According to PBEsol, the neutral Al self-interstitial in orthorhombic Al3Ir2La (space group Cmcm) (vs. pure elements, 24 atoms/cell) has an E_f of 1.86 eV.

At the PBEsol level, a neutral As-on-Sb antisite defect (next to 4 In) in monoclinic Al2In5As4Sb3 (space group Cm) (vs. pure elements, 28 atoms/cell) (remark: doubtful: it relaxed to a cell whose proportions differ from the given one's by over 8%) shows an E_f of -0.33 eV.

According to PBEsol, a neutral Nb vacancy (next to 7 Mn, 6 Nb and 1 Ru) in Nb6Mn5Ru (space group Immm) (24-atom cell, from the pure elements) has an E_f of 3.44 eV.

According to r²SCAN+SOC, a neutral Cd-on-Zn antisite defect in orthorhombic ordered Cd0.5Hg0.25Zn0.25Te (space group Pmm2) (vs. pure elements, 32 atoms/cell) (remark: doubtful: it includes the strain energy of another functional's geometry) has an E_f of -0.05 eV.